Relaxed structures from a DFT study of interstitial Cr in Ga7AlAs8 (F-43m)

They can include metastable forms and reference structures, such as a clean host or a free molecule. Learned potentials proposed many of the starting structures, and made any amorphous part.

A periodic cell (Al4As32CrGa28, charge +4, net moment 2 μB), relaxed in HSE06:
65
Lattice="0 11.3396 0 -11.3396 0 0 0 0 11.3396" pbc="T T T"
Ga -0.013 0.004 0.004
Ga -8.506 2.836 0.014
Ga -2.833 2.84 0.006
Ga -5.665 5.66 0.008
Ga -2.837 8.5 0.009
Al -5.606 0.072 0.056
Al -0.056 5.611 0.059
Ga -8.481 8.521 0.097
As -7.102 1.42 1.427
As -1.424 1.413 1.418
As -9.923 4.236 1.428
As -4.256 4.247 1.42
As -7.083 7.061 1.436
As -1.431 7.086 1.426
As -9.949 9.925 1.43
As -4.255 9.909 1.421
Ga -8.508 0.007 2.826
Ga -2.838 0.01 2.826
Ga -5.659 2.835 2.83
Ga -0.01 2.833 2.83
Ga -8.512 5.664 2.834
Ga -2.832 5.66 2.833
Ga -5.657 8.504 2.832
Ga -0.011 8.501 2.83
As -9.919 1.418 4.245
As -7.101 4.246 4.245
As -9.949 7.064 4.247
As -4.249 7.09 4.243
As -7.076 9.937 4.237
As -1.429 9.908 4.239
As -4.252 1.418 4.251
As -1.421 4.246 4.253
Al -0.06 0.057 5.595
Al -5.601 5.609 5.602
Ga -8.494 8.5 5.556
Ga -5.655 0.015 5.659
Ga -8.505 2.836 5.651
Ga -2.829 2.835 5.657
Ga -0.01 5.656 5.667
Ga -2.827 8.501 5.654
As -7.067 1.437 7.068
As -1.42 1.416 7.098
As -9.946 4.224 7.074
As -4.247 4.242 7.099
As -7.067 7.044 7.068
As -1.441 7.06 7.073
As -9.966 9.943 7.072
As -4.233 9.935 7.061
Ga -2.832 0.015 8.503
Ga -8.514 0.125 8.488
Ga -5.66 2.845 8.508
Ga -0.003 2.833 8.51
Ga -8.495 5.556 8.486
Ga -2.831 5.66 8.506
Cr -8.502 8.505 8.512
Ga -5.542 8.51 8.504
Ga -0.115 8.517 8.494
As -9.944 1.426 9.949
As -4.248 1.421 9.913
As -7.081 4.23 9.946
As -1.43 4.237 9.916
As -9.971 7.042 9.949
As -4.242 7.059 9.944
As -7.063 9.943 9.949
As -1.447 9.929 9.943

A periodic cell (Al4As32CrGa28, charge +4, net moment 4 μB), relaxed in HSE06 with forces of up to 0.10 eV/Å left:
65
Lattice="0 11.3396 0 -11.3396 0 0 0 0 11.3396" pbc="T T T"
Ga -0.003 0.004 0.011
Ga -8.507 2.839 0.016
Ga -2.828 2.841 0.006
Ga -5.665 5.666 0.011
Ga -2.83 8.502 0.016
Al -5.601 0.067 0.064
Al -0.052 5.617 0.055
Ga -8.498 8.511 0.107
As -7.104 1.418 1.422
As -1.426 1.411 1.412
As -9.928 4.238 1.421
As -4.258 4.244 1.413
As -7.082 7.06 1.435
As -1.431 7.081 1.421
As -9.948 9.927 1.435
As -4.251 9.905 1.422
Ga -8.504 0.013 2.835
Ga -2.828 0.013 2.832
Ga -5.656 2.841 2.832
Ga -0.002 2.839 2.836
Ga -8.508 5.657 2.831
Ga -2.83 5.667 2.836
Ga -5.656 8.505 2.835
Ga -0.012 8.501 2.831
As -9.92 1.419 4.241
As -4.253 1.416 4.243
As -7.108 4.238 4.241
As -1.426 4.243 4.248
As -9.954 7.054 4.229
As -4.25 7.089 4.24
As -7.069 9.94 4.23
As -1.432 9.9 4.241
Ga -8.505 8.504 5.535
Al -0.06 0.064 5.592
Al -5.605 5.609 5.592
Ga -5.65 0.019 5.663
Ga -8.504 2.84 5.666
Ga -2.828 2.841 5.661
Ga -0.005 5.664 5.673
Ga -2.829 8.505 5.667
As -7.072 1.428 7.065
As -1.425 1.411 7.096
As -9.949 4.224 7.072
As -4.258 4.244 7.096
As -7.075 7.041 7.064
As -1.445 7.059 7.072
As -9.968 9.934 7.064
As -4.241 9.937 7.064
Ga -2.828 0.011 8.513
Ga -8.504 0.117 8.503
Ga -5.658 2.841 8.513
Ga -0.008 2.838 8.511
Ga -8.501 5.57 8.502
Ga -2.83 5.661 8.511
Cr -8.483 8.525 8.472
Ga -5.551 8.505 8.503
Ga -0.099 8.508 8.503
As -9.948 1.426 9.941
As -4.251 1.418 9.912
As -7.084 4.225 9.939
As -1.43 4.239 9.915
As -4.243 7.06 9.941
As -1.444 9.925 9.94
As -9.959 7.05 9.954
As -7.07 9.939 9.968

A periodic cell (Al4As32CrGa28, charge +3, net moment 3 μB), relaxed in DD-RSH-CAM:
65
Lattice="0 11.3396 0 -11.3396 0 0 0 0 11.3396" pbc="T T T"
Ga -2.855 2.856 0.022
Ga -5.649 5.665 0.027
Al -0.023 5.689 0.006
Ga -8.514 8.529 0.023
Ga -2.807 8.494 0.003
Ga -11.313 11.338 0.026
Ga -8.6 2.95 0.177
Al -5.585 11.234 0.178
As -1.424 1.418 1.401
As -4.25 4.261 1.44
As -7.091 7.091 1.406
As -1.418 7.083 1.423
As -9.933 9.914 1.442
As -7.088 1.409 1.469
As -10.006 4.324 1.508
As -4.189 9.848 1.504
Ga -2.797 0.014 2.864
Ga -0.026 2.815 2.872
Ga -5.648 2.861 2.866
Ga -8.487 5.709 2.866
Ga -2.828 5.688 2.851
Ga -5.677 8.476 2.873
Ga -0.007 8.504 2.853
Ga -8.524 11.329 2.876
As -9.949 1.402 4.278
As -4.241 1.42 4.255
As -7.083 4.27 4.261
As -1.42 4.262 4.257
As -9.931 7.09 4.261
As -4.257 7.076 4.274
As -7.092 9.911 4.263
As -1.413 9.921 4.266
Ga -8.523 2.868 5.648
Al -0.037 0.01 5.683
Ga -2.79 2.821 5.662
Ga -11.336 5.681 5.678
Al -5.689 5.705 5.673
Ga -8.487 8.477 5.669
Ga -2.828 8.509 5.673
Ga -5.64 11.33 5.655
As -7.089 1.425 7.038
As -4.158 4.349 7.008
As -10.007 9.842 7.025
As -1.419 1.416 7.128
As -9.926 4.262 7.084
As -7.081 7.092 7.123
As -1.416 7.094 7.087
As -4.25 9.92 7.08
Ga -5.549 2.962 8.341
Ga -8.605 11.239 8.348
Ga -2.859 -0.001 8.512
Ga -11.317 2.86 8.507
Ga -8.514 5.672 8.508
Ga -2.794 5.71 8.543
Ga -5.648 8.535 8.511
Ga -0.019 8.487 8.549
As -9.872 1.422 9.93
Cr -7.084 1.443 9.908
As -7.092 4.217 9.932
As -1.417 4.24 9.938
As -9.923 7.078 9.945
As -4.267 7.089 9.934
As -1.424 9.942 9.934
As -7.086 9.979 9.938
As -4.332 1.404 9.952

A periodic cell (Al4As32CrGa28, charge +2, net moment 4 μB), relaxed in DD-RSH-CAM:
65
Lattice="0 11.3396 0 -11.3396 0 0 0 0 11.3396" pbc="T T T"
As -7.171 1.334 1.338
As -1.324 7.181 1.322
As -1.402 1.416 1.406
As -4.244 4.25 1.422
As -9.917 4.256 1.417
As -7.091 7.087 1.408
As -9.914 9.922 1.407
As -4.25 9.921 1.442
Ga -5.815 2.743 2.695
Ga -2.668 5.767 2.692
Ga -2.819 0.025 2.816
Ga -11.31 2.806 2.814
Ga -8.51 5.691 2.82
Ga -5.669 8.468 2.823
Ga -11.313 8.544 2.855
Ga -8.52 11.301 2.863
As -4.247 1.491 4.247
Cr -4.243 4.249 4.237
As -1.382 4.253 4.242
As -9.931 1.396 4.265
As -7.098 4.255 4.262
As -4.274 6.983 4.272
As -9.915 7.096 4.25
As -7.046 9.916 4.252
As -1.45 9.921 4.253
Ga -5.672 0.027 5.676
Ga -8.515 2.805 5.685
Ga -11.319 5.694 5.681
Ga -8.52 8.543 5.655
Ga -2.826 8.466 5.674
Al -11.336 11.299 5.659
Ga -2.673 2.748 5.79
Al -5.825 5.748 5.81
As -7.095 1.408 7.094
As -9.919 4.251 7.077
As -4.259 4.256 7.065
As -1.402 7.088 7.09
As -9.927 9.928 7.09
As -4.25 9.916 7.053
As -1.34 1.335 7.169
As -7.168 7.164 7.169
Ga -5.676 2.808 8.501
Ga -11.314 2.855 8.53
Ga -8.529 5.649 8.536
Ga -2.822 5.69 8.496
Ga -11.326 8.502 8.508
Ga -5.654 8.538 8.522
Ga -8.509 11.333 8.51
Ga -2.861 11.305 8.523
As -9.922 1.412 9.919
As -4.263 1.404 9.932
As -7.061 4.253 9.918
As -1.433 4.256 9.918
As -9.93 7.079 9.934
As -4.25 7.086 9.915
As -7.089 9.926 9.927
As -1.401 9.925 9.914
Ga -2.818 2.808 11.328
Ga -8.525 2.855 11.303
Al -11.322 5.641 11.315
Ga -5.674 5.69 11.336
Ga -8.506 8.502 11.331
Ga -2.852 8.542 11.306
Ga -11.33 11.337 11.333
Al -5.658 11.302 11.331

A periodic cell (Al4As32CrGa28, charge +1, net moment 5 μB), relaxed in DD-RSH-CAM with forces of up to 0.10 eV/Å left:
65
Lattice="0 11.3396 0 -11.3396 0 0 0 0 11.3396" pbc="T T T"
Ga -2.817 2.838 0
Ga -5.659 5.664 -0.001
Ga -8.483 8.506 0
As -7.072 1.429 1.423
As -1.385 1.432 1.408
As -4.245 4.245 1.411
As -9.894 4.251 1.424
As -1.339 7.033 1.362
As -7.077 7.077 1.411
As -9.891 9.937 1.407
As -4.289 9.983 1.361
Ga -8.484 0.008 2.836
Ga -2.815 0.071 2.838
Ga -11.313 2.837 2.838
Ga -5.65 2.836 2.84
Ga -2.815 5.61 2.838
Ga -8.485 5.672 2.841
Ga -11.253 8.51 2.84
Ga -5.711 8.507 2.839
Cr -2.804 8.519 2.833
As -9.899 1.421 4.256
As -4.246 1.425 4.271
As -7.071 4.249 4.251
As -1.385 4.245 4.265
As -4.295 7.026 4.316
As -9.899 7.076 4.27
As -7.08 9.935 4.266
As -1.34 9.983 4.318
Ga -5.66 0.004 5.68
Al -11.269 0.055 5.73
Ga -8.485 2.837 5.674
Ga -2.815 2.837 5.673
Al -5.709 5.614 5.733
Ga -11.317 5.664 5.682
Ga -8.486 8.505 5.674
Ga -2.819 8.504 5.737
As -7.071 1.423 7.094
As -1.401 1.427 7.097
As -4.227 4.248 7.096
As -9.899 4.251 7.095
As -7.073 7.095 7.098
As -1.386 7.079 7.102
As -9.895 9.923 7.094
As -4.244 9.937 7.102
Ga -8.484 0.004 8.509
Ga -2.816 0.008 8.51
Ga -11.318 2.838 8.51
Ga -5.652 2.837 8.509
Ga -8.487 5.671 8.509
Ga -2.817 5.672 8.508
Ga -11.312 8.506 8.508
Ga -5.65 8.505 8.509
As -9.901 1.421 9.922
As -4.234 1.422 9.925
As -7.071 4.251 9.922
As -1.403 4.251 9.918
As -9.9 7.089 9.928
As -4.246 7.076 9.921
As -7.071 9.921 9.918
As -1.382 9.937 9.913
Ga -11.314 0.008 11.338
Al -5.708 0.053 11.293
Ga -8.487 2.837 11.338
Al -11.27 5.614 11.293
Ga -2.813 8.508 11.274

A periodic cell (Al4As32CrGa28, net moment 4 μB), relaxed in DD-RSH-CAM with forces of up to 0.12 eV/Å left:
65
Lattice="0 11.3396 0 -11.3396 0 0 0 0 11.3396" pbc="T T T"
Ga -8.505 2.84 -0.001
Ga -2.841 2.816 0.004
Al -5.632 0.041 0.067
Al -0.071 5.603 0.071
Ga -8.512 8.484 0.071
As -7.096 1.425 1.423
As -1.409 1.409 1.407
As -9.926 4.242 1.425
As -4.242 4.251 1.414
As -7.068 7.069 1.422
As -1.427 7.094 1.424
As -9.925 9.933 1.422
As -4.251 9.913 1.422
Ga -8.511 0.001 2.839
Ga -5.67 2.839 2.832
Ga -0.006 2.816 2.839
Ga -8.504 5.659 2.833
Ga -2.842 5.668 2.84
Ga -11.338 8.506 2.833
Ga -5.669 8.489 2.839
Ga -2.833 11.333 2.828
As -4.24 1.427 4.239
As -7.088 4.247 4.25
As -1.417 4.25 4.241
As -9.925 7.079 4.238
As -7.068 9.938 4.232
As -1.426 9.914 4.247
As -9.929 1.409 4.256
As -4.259 7.075 4.256
Al -0.072 0.044 5.625
Al -5.638 5.614 5.636
Ga -8.505 8.518 5.602
Ga -5.654 0.006 5.652
Ga -8.512 2.825 5.664
Ga -2.835 2.84 5.67
Ga 0.001 5.659 5.656
Ga -2.842 8.49 5.665
As -7.033 7.042 7.03
As -9.982 9.992 7.03
As -7.062 1.434 7.06
As -1.425 1.425 7.094
As -9.924 4.245 7.072
As -4.254 4.248 7.088
As -1.425 7.069 7.065
As -4.233 9.938 7.066
Ga -2.843 0.003 8.509
Ga -8.496 0.076 8.491
Ga -5.668 2.825 8.511
Ga -0.003 2.842 8.503
Ga -8.515 5.612 8.512
Ga -2.835 5.659 8.502
Cr -8.52 8.496 8.509
Ga -5.606 8.518 8.501
Ga -0.075 8.487 8.507
As -9.926 1.433 9.922
As -4.261 1.409 9.928
As -7.075 4.245 9.922
As -1.427 4.243 9.926
As -4.241 7.08 9.922
As -1.426 9.933 9.922
As -10 7.016 9.997
As -7.039 9.988 9.978
Ga -5.658 5.659 11.335
Ga -2.836 8.506 11.336
Ga -11.333 11.335 11.33

A periodic cell (Al4As32CrGa28, charge +4, net moment 4 μB), relaxed in DD-RSH-CAM with forces of up to 0.18 eV/Å left:
65
Lattice="0 11.3396 0 -11.3396 0 0 0 0 11.3396" pbc="T T T"
Ga -0.007 0.002 0.006
Ga -8.506 2.833 0.013
Ga -2.833 2.837 0.004
Ga -5.667 5.663 0.006
Ga -2.837 8.503 0.013
Al -5.605 0.067 0.053
Al -0.063 5.606 0.062
Ga -8.487 8.52 0.095
As -7.095 1.414 1.422
As -1.424 1.411 1.42
As -9.924 4.238 1.425
As -4.258 4.245 1.42
As -7.085 7.062 1.44
As -1.43 7.085 1.424
As -9.946 9.923 1.438
As -4.256 9.914 1.42
Ga -8.507 0.01 2.829
Ga -2.84 0.005 2.826
Ga -5.664 2.831 2.828
Ga -0.007 2.835 2.832
Ga -8.51 5.66 2.835
Ga -2.833 5.662 2.831
Ga -5.658 8.504 2.829
Ga -0.008 8.499 2.834
As -9.923 1.415 4.247
As -7.093 4.244 4.245
As -9.945 7.064 4.245
As -4.253 7.086 4.247
As -7.076 9.932 4.237
As -1.426 9.916 4.242
As -4.252 1.418 4.252
As -1.422 4.247 4.253
Al -0.063 0.062 5.601
Ga -8.507 2.84 5.649
Al -5.604 5.606 5.602
Ga -8.501 8.504 5.564
Ga -5.656 0.014 5.658
Ga -2.831 2.837 5.658
Ga -0.007 5.66 5.666
Ga -2.827 8.502 5.65
As -7.072 1.438 7.063
As -1.424 1.42 7.095
As -9.945 4.223 7.073
As -4.248 4.244 7.095
As -7.044 7.031 7.05
As -1.443 7.063 7.072
As -4.232 9.936 7.063
As -9.978 9.963 7.051
Ga -2.827 0.013 8.502
Ga -8.513 0.124 8.493
Ga -5.659 2.844 8.504
Ga -0.004 2.835 8.507
Ga -8.495 5.56 8.488
Ga -2.833 5.663 8.506
Cr -8.499 8.507 8.52
Ga -5.544 8.501 8.501
Ga -0.11 8.515 8.492
As -9.947 1.43 9.949
As -4.251 1.419 9.914
As -7.082 4.227 9.945
As -1.43 4.237 9.918
As -4.238 7.06 9.949
As -1.444 9.928 9.945
As -9.985 7.026 9.962
As -7.05 9.959 9.953

A periodic cell (Al4As32CrGa28, charge +4, net moment 4 μB), relaxed in DD-RSH-CAM:
65
Lattice="0 11.3396 0 -11.3396 0 0 0 0 11.3396" pbc="T T T"
Ga -0.001 0.008 0.012
Ga -8.505 2.839 0.019
Ga -2.828 2.842 0.007
Ga -5.661 5.667 0.012
Ga -2.83 8.503 0.019
Al -5.602 0.067 0.074
Al -0.058 5.611 0.064
Ga -8.498 8.511 0.109
As -7.098 1.419 1.421
As -1.428 1.41 1.411
As -9.93 4.237 1.421
As -4.259 4.242 1.411
As -7.081 7.058 1.435
As -1.432 7.079 1.421
As -9.95 9.928 1.435
As -4.25 9.911 1.421
Ga -8.502 0.018 2.834
Ga -2.827 0.012 2.835
Ga -5.657 2.842 2.835
Ga -0.002 2.837 2.839
Ga -8.505 5.658 2.835
Ga -2.831 5.667 2.839
Ga -5.652 8.507 2.834
Ga -0.011 8.504 2.835
As -9.924 1.414 4.244
As -4.253 1.416 4.24
As -7.104 4.234 4.237
As -1.429 4.24 4.246
As -9.958 7.051 4.224
As -4.255 7.085 4.244
As -7.067 9.942 4.224
As -1.435 9.905 4.236
Ga -8.504 8.505 5.53
Al -0.062 0.055 5.59
Al -5.614 5.608 5.59
Ga -5.647 0.022 5.666
Ga -8.5 2.841 5.667
Ga -2.828 2.841 5.668
Ga -0.005 5.664 5.674
Ga -2.828 8.508 5.667
As -7.062 7.034 7.044
As -9.974 9.947 7.044
As -7.072 1.429 7.066
As -1.421 1.406 7.085
As -9.951 4.221 7.07
As -4.263 4.248 7.085
As -1.448 7.058 7.07
As -4.24 9.937 7.066
Ga -2.825 0.017 8.514
Ga -8.505 0.112 8.503
Ga -5.652 2.844 8.514
Ga -0.007 2.836 8.513
Ga -8.502 5.573 8.505
Ga -2.833 5.662 8.513
Cr -8.484 8.524 8.47
Ga -5.557 8.503 8.503
Ga -0.096 8.507 8.505
As -9.947 1.426 9.94
As -4.256 1.413 9.917
As -7.085 4.223 9.937
As -1.429 4.24 9.914
As -4.243 7.061 9.94
As -1.446 9.924 9.938
As -9.973 7.036 9.972
As -7.049 9.959 9.985
